{"formula": "SiC (silicon carbide)", "sg": "P6₃mc, No. 186", "case": "Si primary knock-on atom (PKA), polytype 4H, site: one of the inequivalent positions, coordination: 4 C, cell: 192 atoms at 0 K, recoil direction: [1 -0.01 -0.99 -0.23], angle to bonded-neighbor direction: 4°, impact parameter: 0.1 Å to C lying 1.9 Å ahead, recoil energy: 20.6 eV, one run", "xc": "r2SCAN molecular dynamics", "PKA displacement at t = 37.42 fs [Å]": 0.89, "PKA displacement at t = 54.77 fs [Å]": 0.48, "PKA displacement at t = 84.02 fs [Å]": 0.17, "PKA displacement at t = 123 fs [Å]": 0.21, "PKA displacement at t = 184.74 fs [Å]": 0.30, "PKA displacement at t = 275.71 fs [Å]": 0.14}
{"formula": "SrRh₂P₂", "sg": "I4/mmm, No. 139", "case": "r2SCAN-optimized geometry", "xc": "r2SCAN + SOC", "(ρ₀λ)_a, constant mean free path [×10⁻¹⁶ Ω m²]": 12.6, "ρλ along the c axis at constant λ [×10⁻¹⁶ Ω m²]": 17.9, "resistivity × mean free path (constant MFP, based on direction-averaged conductivity) [×10⁻¹⁶ Ω m²]": 14.0}
{"formula": "LaIr₅", "sg": "P6/mmm, No. 191", "case": "r2SCAN-optimized geometry", "xc": "LAK", "average carrier speed at the Fermi level [×10⁵ m/s]": 4.40}
{"formula": "Hf(NEt2)4 adsorbed on bare W(110)", "case": "non-dissociative adsorption, θ = 0.67 nm⁻²", "xc": "r2SCAN+rVV10", "remark": "this method missed its lab check", "adsorbate binding energy E_b (more negative = stronger binding) [eV]": -3.18}
{"formula": "an O vacancy with added 2 H near the interface of amorphous Al2O3 on amorphous InGaZn4O7", "case": "5.2 Å into the amorphous Al2O3 from interface 1", "xc": "HISS", "remark": "one site in one model; a nearby site is lower; a lower state of another sort isn't counted; includes a wider rearrangement of the stack; a lower structure may be missing; the passivant doesn't stay bonded at the defect; an unsure charge correction; not checked against measurements", "passivation reaction energy referenced to H₂ molecules, with the Fermi level at mid-gap of amorphous InGaZn₄O₇ (negative = exothermic) [eV]": -2.63}
{"formula": "amorphous InGaZnO4 of low density (5.53 g/cm³)", "case": "O atom (neighbours Ga at 1.80 Å (which has 4 O), Zn at 1.91 Å (4 O), Zn at 2.01 Å (4 O), Zn at 2.33 Å (4 O); 2.69 Å from the defect) at interstitial H (charge -1; as H on metal; nearest metals Zn at 1.7 Å, Zn at 1.9 Å, Zn at 2.1 Å, Ga at 2.7 Å and Zn at 2.7 Å)", "xc": "LAK ΔSCF on r2SCAN geometries", "remark": "not checked against measurements; a learned potential made the glass; usually not the lowest form at this charge; without the cell's charged background, about 0.2 eV higher per unit of positive charge", "O 1s core-level binding energy shift relative to the O average in the defect-free film [eV]": -0.43}
{"formula": "one N atom replacing one O atom in a-Ga₂O₃", "case": "at an O position whose bonds to Ga were 1.86, 1.94, 2.05 and 2.08 Å long before the defect was created", "xc": "HISS", "remark": "a learned potential made the glass; not checked against measurements, and a related check on crystals missed; a single hole may be bound too weakly; one site in one model", "effective correlation energy U_eff [eV]": -0.36}
{"formula": "gas-phase reaction SnCl3(NEtMe) → SnCl2(NEtMe) + Cl", "xc": "a collision-limit estimate on ωB97M(2)//PBE0-D3(BJ)", "remark": "not checked against measurements", "maximum possible log10 k∞ at 200 °C, k∞ in s⁻¹": -18.9, "maximum possible log10 k∞ at 300 °C, k∞ in s⁻¹": -12.5, "maximum possible log10 k∞ at 400 °C, k∞ in s⁻¹": -8.1}
{"formula": "β-silicon nitride", "case": "B–vacancy defect pair (B_Si–Va_N), charge +2, Cs symmetry, atom: the defect's B, with 3 N as neighbours", "xc": "r²SCAN", "on-site force constant along the stiffest axis (all other atoms fixed) [eV/Å²]": 38.0, "middle eigenvalue of the on-site force-constant matrix with all other atoms held fixed [eV/Å²]": 34.5, "on-site IFC (softest axis, other atoms fixed) [eV/Å²]": 15.0}
{"formula": "amorphous In-Ga-Zn oxide (In:Ga:Zn = 2:1:2)", "case": "O atom (neighbours Ga at 1.88 Å (which has 4 O), Zn at 2.07 Å (4 O), In at 2.25 Å (6 O), In at 2.37 Å (5 O); 2.31 Å from the defect) at an O vacancy (charge +2; the missing O was bonded to 2 In and 1 Zn; nearest metals In at 2.1 Å, In at 2.4 Å, Zn at 2.7 Å, Ga at 3.1 Å and Zn at 3.4 Å), 1 eV broadening, energy scale calibrated to ZnO's measured peak", "xc": "r2SCAN with half a core hole", "remark": "such values missed their lab check; a learned potential made the glass", "oxygen K-edge photoabsorption onset (defined by σ reaching 0.25 Mb) [eV]": 530.98, "centroid energy of the O K-edge absorption spectrum between 528 and 548 eV [eV]": 538.33, "energy of the 1st of 2 peaks in the oxygen K-edge X-ray absorption spectrum [eV]": 534.3, "O K-edge XAS peak position (peak 2 of 2) [eV]": 537.5}
{"formula": "amorphous Ta₂O₅ surface bearing 4.7 OH groups per nm²", "case": "dichlorobis(cyclopentadienyl)hafnium adsorbed, lateral cell area: 1.27 nm²", "xc": "r2SCAN+rVV10", "remark": "not checked against measurements; one patch of a glass that a learned potential made; the slab has a lower form", "molecular adsorption energy, E(surface + molecule) − E(surface) − E(molecule) [eV]": -1.47}
{"formula": "silanol-terminated SiO₂ (α-cristobalite, (101) face) with 4.9 single ≡Si–OH sites per nm²", "case": "N atom (in C10H23MoN3; bonded to 2 C and Mo) of the adsorbed product of the step O-Mo(NtBu)2(NMe2)* + O → O-Mo(NtBu)2(NMeCH2)* + OH (earlier: Mo(NtBu)2(NMe2)2 binds at O-H and loses NMe2 as HNMe2), at a coverage of 0.61/nm²", "xc": "PBEsol ΔSCF on r2SCAN+rVV10 geometries", "remark": "not checked against measurements; the product may have lower forms", "core-level N 1s binding-energy shift (relative to N bonded to 2 C and Mo in gaseous Mo(NtBu)2(NMe2)2) [eV]": 1.96}
{"formula": "amorphous In-Ga-Zn oxide (In:Ga:Zn = 1:2:1)", "case": "In atom (bonded to 5 O; 3.94 Å from the defect) at an O vacancy (charge 0; the missing O was bonded to 1 In and 2 Ga; nearest metals In at 1.6 Å, Ga at 1.7 Å, Ga at 2.1 Å, Ga at 3.5 Å and Ga at 3.7 Å)", "xc": "r²SCAN", "remark": "not checked against measurements; a learned potential made the glass; with the core hole its sign may differ", "initial-state In 1s core-level binding energy shift relative to the In average in the defect-free film [eV]": -0.19, "ΔE_B(In 1s, initial state) with respect to the same site in the defect-free cell [eV]": -0.31}
{"formula": "extra H atom at an interstitial site near the amorphous HfO₂/amorphous In₂O₃ interface", "case": "depth of 5.4 Å in amorphous HfO₂ from interface 2, 1 O neighbor(s) in charge state +1, 2 Hf neighbor(s) in charge state -1", "xc": "r²SCAN", "remark": "one site in one model; the same calculation in HSE06 missed its lab check", "effective correlation energy U_eff at charge state 0 [eV]": -3.83}
{"formula": "unsupported (100) nanosheet comprising 8 cationic layers of t-ZrO₂ (P42/nmc)", "case": "reference cell for hkl: 3.6 × 3.6 × 5.2 Å, adsorbate loading per face: 3 NH₃ per 37 Å²", "xc": "r2SCAN+rVV10", "remark": "not checked against measurements; some molecules are loosely bound and turn easily; sensitive to the arrangement of H; the k-mesh can miss a band edge", "VBM depth below the mean vacuum level of the two faces [eV]": 4.87, "mean electron affinity of the two faces [eV]": 0.94, "theoretical VBM–CBM gap (counting any surface states) [eV]": 3.93}
{"formula": "amorphous Al2O3 with 7.2 F per nm²", "case": "reaction Al* + 3 F* + Al(CH3)3(g) → Al vacancy + AlF2(CH3)(g) + AlF(CH3)2(g) at a top Al atom (originally bonded to 2 O and 2 F), 1.11 nm² cell", "xc": "r2SCAN+rVV10", "remark": "this method missed its lab check on which materials etch; one patch of a glass that a learned potential made; the surface is metastable, as it has a lower form", "overall reaction energy per atom removed [eV]": 2.92}
{"formula": "clean Mo(110)", "case": "surface Mo atom (bonded to 10 Mo, and to C of the adsorbate; level with the adsorbate-free surface's top heavy atom; one of 6 alike) beside reacted InMe3 (split into CH3In (on Mo) and 2 × CH3 (on Mo)), at a coverage of 0.89/nm²", "xc": "r2SCAN ΔSCF on r2SCAN+rVV10 geometries", "remark": "its lab check passed, but had no case like this; other products may be lower", "BE(Mo 3d5/2) relative to the Fermi edge with single-line experimental calibration [eV]": 227.76, "Mo 3d5/2 relative binding energy (substrate line set to zero) [eV]": -0.14, "initial-state Mo 3d5/2 chemical shift referenced to the substrate signal [eV]": -0.01, "final-state term of ΔE_B(Mo 3d5/2) relative to the substrate peak [eV]": -0.13}
{"formula": "the reaction Ni(iPr-amd)2* + H* → Ni(iPr-amd)* + HiPr-amd* on Al/Ni-terminated NiAl(110)", "case": "HiPr-amd: N,N'-diisopropylacetamidine, iPr-amd: N,N'-diisopropylacetamidinate", "xc": "harmonic transition-state theory on r2SCAN+rVV10//rev-vdW-DF2", "remark": "the same calculation in rev-vdW-DF2 missed its lab check on barriers; the saddle is only one stage's, and another may be higher; DFT didn't follow the whole path", "lg(k_f/s⁻¹) at 200 °C, site-normalised, unit coverages": 6.1, "lg(k_f/s⁻¹) at 300 °C, site-normalised, unit coverages": 7.3, "lg(k_f/s⁻¹) at 400 °C, site-normalised, unit coverages": 8.1, "base-10 logarithm of the per-site reverse rate constant in s⁻¹ at 300 °C and unit coverages": -1.7}
{"formula": "monoclinic hafnium dioxide", "case": "Ta interstitial (Taᵢ), net magnetization 1 μB (q = -2), 0 μB (q = -3)", "xc": "DD-r2SCAN", "remark": "one charge is never the lowest (negative U)", "mass-weighted displacement ΔQ between charge states -2 and -3 [amu^½ Å]": 6.04, "max. atomic displacement, -2/-3 [Å]": 0.36}
{"formula": "polar orthorhombic (Pca21) Hf0.5Zr0.5O2 with Sc on 12.5% of the cation sites and Ta on 12.5% of the cation sites", "case": "stress-free, one quasi-random Hf12Zr12Sc4Ta4O64 cell, uniform polarization reversal with the polar and spacer layers swapping roles", "xc": "HSE06 on r2SCAN+rVV10 geometries", "remark": "not checked against measurements; may be too low, as this method's own top may lie elsewhere; another path to the same state is lower", "barrier height for polarization switching [meV per formula unit]": 35.1}
{"formula": "RuCl(CO)₃ + CO⁺ product channel in the gas-phase dissociation of RuCl(CO)₄⁺", "xc": "ωB97M-V//ωB97X-D3(BJ)", "remark": "not checked against measurements", "energy of dissociation at 0 K [eV]": 7.58}
{"formula": "RuSi (ruthenium monosilicide)", "sg": "Pm-3m, No. 221", "case": "tensile axis ∥ [110], all other σ_ij = 0", "xc": "r²SCAN", "remark": "not checked against measurements; approximate; only a few wavevectors were tested", "soft-phonon-limited theoretical strength (true stress) [GPa]": 16.1, "engineering strain at which the crystal first becomes unstable in tension [%]": 6.6}
{"formula": "Ru(0001), with a quarter layer of O in hcp hollows (2×2)", "case": "S atom (bonded to 3 Ru of the surface) of reacted COS (split into CO (on Ru) and S (on Ru)), coverage 0.99 per nm²", "xc": "r2SCAN ΔSCF on r2SCAN+rVV10 geometries", "remark": "not checked against measurements; other products may be lower", "S 2p3/2 binding energy shift relative to S bonded to C in gas-phase COS (work function of the adsorbate-free surface added) [eV]": -4.10, "initial-state contribution to the S 2p3/2 core-level shift relative to S bonded to C in gas-phase COS, with the work function of the adsorbate-free surface added [eV]": 0.27, "electronic relaxation part of the work-function-corrected sulfur 2p3/2 XPS shift vs. S attached to C in COS vapour (Φ of the adsorbate-free surface added) [eV]": -4.37}
{"formula": "LaTe₃ (lanthanum tritelluride)", "sg": "Cmcm, No. 63", "case": "at the r2SCAN equilibrium geometry, lattice constants ordered a < c < b", "xc": "r2SCAN + SOC", "remark": "without dispersion, so weakly bound layers or chains may lie too far apart", "specific Sharvin conductance, (001) plane [×10¹⁵ S/m²]": 0.456, "specific Sharvin conductance, (100) plane [×10¹⁵ S/m²]": 0.456, "specific Sharvin conductance, (010) plane [×10¹⁵ S/m²]": 0.0134, "specific Sharvin conductance, (110) plane [×10¹⁵ S/m²]": 0.450, "specific Sharvin conductance, (101) plane [×10¹⁵ S/m²]": 0.379, "specific Sharvin conductance, (011) plane [×10¹⁵ S/m²]": 0.450}